Relaxed structures from a DFT study of Re on Ti's site in SrTiO3 (I4/mcm)

They can include metastable forms, forms that only their symmetry keeps from distorting, and reference structures, such as a clean host or a free molecule. Many lattices were held, and may come from another functional. Learned potentials proposed many of the starting structures, and made any amorphous part.

A supercell with the defect (78 O, 1 Re, 26 Sr and 25 Ti atoms, net moment 3 μB), relaxed in HSE06:
130
Lattice="11.0356 -5.5178 0 8.2767 8.2767 3.913 -2.7588 2.759 11.7386" pbc="T T T"
O 8.259 -2.752 1.967
Sr 11.037 -2.73 1.975
Sr 2.786 -0.002 1.974
O 5.524 -0.005 1.964
Sr 8.275 0.003 1.955
O 11.043 -0.009 1.96
O 2.751 2.768 1.965
Sr 5.522 2.757 1.953
O 9.581 -4.211 3.914
Ti 8.28 -2.756 3.904
O 4.202 -1.453 3.909
O 9.724 -1.457 3.913
O 6.961 -1.31 3.934
O 12.484 -1.311 3.925
Ti 5.527 0.006 3.908
Ti 11.036 0.014 3.913
O 4.062 1.306 3.906
O 9.576 1.297 3.905
O 15.086 1.297 3.905
O 6.822 1.446 3.926
O 1.31 1.451 3.927
O 12.331 1.452 3.919
Ti 2.757 2.759 3.9
Ti 8.28 2.767 3.899
Ti 13.801 2.762 3.906
O 4.213 4.063 3.918
O 9.733 4.051 3.913
O 15.242 4.06 3.912
O 6.97 4.206 3.931
O 12.486 4.214 3.927
Ti 5.506 5.513 3.902
Ti 11.042 5.508 3.907
O 9.593 6.789 3.906
O 6.788 6.956 3.92
Re 8.275 8.276 3.914
O 8.28 -2.764 5.878
Sr 11.035 -2.755 5.868
Sr 2.761 0.001 5.871
O 5.497 0.006 5.874
Sr 8.278 0.001 5.864
O 11.025 0.006 5.87
Sr 13.789 -0.001 5.869
O 2.769 2.758 5.879
Sr 5.518 2.756 5.866
O 8.288 2.756 5.877
Sr 11.038 2.756 5.872
O 13.806 2.752 5.872
Sr 16.523 2.764 5.889
O 5.501 5.518 5.881
Sr 8.276 5.491 5.888
O 11.025 5.512 5.879
Sr 13.795 5.518 5.87
O 8.284 8.27 5.904
Ti 8.279 -2.759 7.811
O 6.821 -1.446 7.814
O 9.587 -1.308 7.825
Ti 5.52 -0.006 7.817
Ti 11.037 -0.003 7.824
O 1.444 1.311 7.829
O 6.964 1.309 7.824
O 12.483 1.309 7.817
O 9.721 1.446 7.844
O 15.244 1.446 7.84
O 4.201 1.45 7.838
Ti 2.769 2.758 7.808
Ti 8.278 2.761 7.815
Ti 13.784 2.764 7.825
O 1.305 4.069 7.82
O 6.827 4.068 7.817
O 12.347 4.064 7.822
O 4.065 4.204 7.843
O 9.584 4.205 7.838
O 15.104 4.202 7.832
Ti 5.517 5.524 7.81
Ti 11.036 5.528 7.817
O 6.963 6.821 7.833
O 9.728 6.96 7.845
Ti 8.274 8.28 7.836
O 8.265 -2.755 9.753
Sr 2.759 -0.001 9.775
O 5.521 0.003 9.784
Sr 8.279 0.024 9.759
O 11.048 -0.003 9.781
Sr 0.025 2.755 9.759
O 2.742 2.762 9.793
Sr 5.516 2.76 9.772
O 8.26 2.759 9.788
Sr 11.034 2.762 9.779
O 13.779 2.757 9.784
Sr 2.762 5.519 9.776
O 5.525 5.509 9.793
Sr 8.274 5.515 9.782
O 11.052 5.508 9.79
Sr 13.794 5.518 9.775
Sr 5.514 8.276 9.78
O 8.269 8.277 9.783
O 9.76 -1.442 11.738
Ti 5.514 0.011 11.729
Ti 11.047 0.003 11.731
O 4.062 1.302 11.734
O 9.577 1.308 11.731
O 6.814 1.465 11.749
O 12.334 1.45 11.741
Ti 2.755 2.757 11.726
Ti 8.276 2.753 11.733
Ti 13.797 2.76 11.733
O 4.217 4.062 11.742
O 9.726 4.068 11.737
O 15.238 4.062 11.732
Ti 5.519 5.506 11.719
Ti 11.029 5.516 11.725
O 4.064 6.825 11.735
O 9.588 6.824 11.726
O 6.824 6.971 11.748
Ti 8.274 8.277 11.736
O 6.968 9.723 11.744
O 6.956 -1.273 11.751
O 1.306 1.454 11.751
O 1.462 4.217 11.755
O 6.971 4.218 11.756
O 12.485 4.207 11.756
O 12.345 6.965 11.753
O 13.797 2.745 13.697
Sr 11.031 2.761 13.69
O 5.504 5.524 13.705
Sr 8.279 5.514 13.688
O 11.024 5.52 13.701
Sr 13.768 5.52 13.671
Sr 5.516 8.25 13.67
O 8.291 8.266 13.696
